Simulation summary

Within rev-vdW-DF2, an adlayer of RuCp on Ru(10-15) (1.69 nm² of surface per periodic cell) (remark: not checked against measurements) is found to have an adlayer formation energy per adsorbate at 4.1/nm², with bulk Ru, gaseous CH$_{4}$ and gaseous H$_{2}$ as reference states of 4.66 eV.

MoF6 adsorbed on bare C54-TiSi2(001) (1.57 nm² cell) was studied in rev-vdW-DF2//r²SCAN+rVV10 (remark: not checked against measurements; a lower, reacted state exists; includes a rearrangement of the surface; the adsorbed molecule has a nearly broken bond; the slab has a lower form), where its molecular ΔE$_{ads}$ (negative for binding) equals -3.72 eV.

The reaction Si2H6(g) → SiH3* + SiH3* (dissociative adsorption; SiH3 goes to the P atom and SiH3 to the In atom) at the two atoms of one dimer (bare In and bare P) on bare InP(001)(2×4) mixed-dimer surface (cell cross-section 2.77 nm² parallel to the surface) was studied in rev-vdW-DF2//r²SCAN+rVV10 (remark: r2SCAN+rVV10 missed its lab check on barriers), where its E$_{a}$ (relative to the adsorbed state) equals 0.96 eV, its E$_{TS}$ relative to separated reactants equals 0.69 eV, its energy barrier of the reverse step equals 0.68 eV and its overall reaction barrier, maximum energy rise from any state to a subsequent state equals 0.96 eV.

a substitutional nitrogen impurity (N_O) in amorphous InGaZnO$_{4}$ prepared by melt quenching at 3 K/ps (on the oxygen site formerly bound to gallium at 1.85 Å, zinc at 1.97 and 2.14 Å and indium at 2.21 Å) was studied in r2SCAN meta-GGA (remark: a learned potential made the glass; not checked against measurements, and a related check on crystals missed; a single hole may be bound too weakly; one site in one model; includes a lasting rearrangement of the glass), where its donor level (+/0) below E$_{c}$ equals 1.15 eV and its donor level (+/0) above E$_{v}$ equals 0.28 eV.

Within G0W0 from r²SCAN + r²SCAN relaxation energies, tungsten incorporated on the yttrium sublattice (W$_{Y}$) in YAG (yttrium aluminium garnet) (space group No. 230) (remark: spin-orbit coupling matters here, and is left out; less sure for a partly filled d or f shell; the carriers may be the host's own; a charge may not be stable; the host's gap may be too narrow; not converged with the cell's size; not checked against measurements) is found to have an acceptor level (0/-) above E$_{v}$ of 6.67 eV.

wurtzite Al0.67Sc0.33N with Y on 4.17% of the cation sites (stress-free, one quasi-random Al30Sc16Y2N48 cell, single domain) was studied in DFT (PBEsol) (remark: not checked against measurements), where its second-order elastic constant C11 equals 283 GPa, its second-order elastic constant C12 equals 149 GPa, its second-order elastic constant C13 equals 131 GPa, its second-order elastic constant C33 equals 172 GPa and its second-order elastic constant C44 equals 96 GPa.

Within DFT-LDA, tetragonal (P42/nmc) ZrO$_{2}$ doped with Sn on 3.12% of the cation sites, plus uncompensated vacancies on 1.56% of the O sites (σ = 0, single SQS configuration, Zr$_{31}$SnO$_{63}$) (remark: the same calculation in r2SCAN+rVV10 missed its lab check) is found to have a ΔE relative to the polar Pca2_1 phase of 2.7 meV per formula unit.

Within rev-vdW-DF2 with HSE06 band edges, platinum incorporated on the titanium sublattice (Pt$_{Ti}$) in rutile titanium(IV) oxide (space group No. 136) (atoms exchanged with reservoirs of the pure elements) (remark: not checked against measurements) is found to have an energy of defect formation with the Fermi level at the gap centre of 7.88 eV and a most stable charge state with the Fermi level at midgap of 0.00 e.

Tantalum incorporated on the aluminum sublattice (Ta$_{Al}$) in scandium trialuminide (space group No. 221) was studied in RPBE on r²SCAN geometries (remark: not checked against measurements), where its E$_{sol}$(Ta), μ_Ta = E$_{bulk}$(Ta), μ_Al = E$_{bulk}$(Al) equals 1.13 eV.

Vanadium incorporated on the zinc sublattice in wurtzite zinc monoxide (space group No. 186) (charge state +3, free-carrier scattering neglected, directionally averaged) was studied in r²SCAN + T-matrix and Boltzmann transport (remark: this method missed its lab check on dopants that give free carriers; the defect's scattering is probably a little low), where its concentration of defects at which the phonon thermal conductivity at 300 K falls by 10% equals 8.1e+18 per cm³ and its concentration of defects at which the phonon thermal conductivity at 300 K falls by 50% equals 1.3e+20 per cm³.

a rearranged configuration of a-Si$_{3}$N$_{4}$ with surface NH$_{2}$ and NH after HCl adsorption at 3.4 molecules/nm² (simulation cell with a 1.16 nm² cross-section parallel to the surface) was studied in r²SCAN+rVV10 (remark: a rebuilt layer, which a real surface needn't reach; one patch of a glass that a learned potential made), where its mean net atomic charge (Bader) before modification, surface Si that gains 1 added Cl neighbours equals 3.20 e, its Q$_{Bader}$ (mean, after modification) of surface Si bonded to 1 added Cl equals 3.18 e, its ⟨d(Si–N)⟩ of the intact back bonds before modification for surface Si bonded to 1 of the added Cl atoms equals 1.725 Å and its average backbond length to N after the modification for surface Si bound to 1 of the added Cl (intact backbonds only) equals 1.709 Å.

the gas-phase reaction Sr(C5Me5)2 + H2O → Sr(C5Me5)(OH) + C5Me5H was studied in ωB97M-V//PBE0-D3(BJ) (remark: not checked against measurements), where its enthalpy of reaction at 298 K equals 40.1 kJ mol⁻¹, its Δ$_{r}$G (298 K, 1 bar) equals 32 kJ mol⁻¹, its Δ$_{r}$G (500 K, 1 bar) equals 24 kJ mol⁻¹ and its Δ$_{r}$G (700 K, 1 bar) equals 15 kJ mol⁻¹.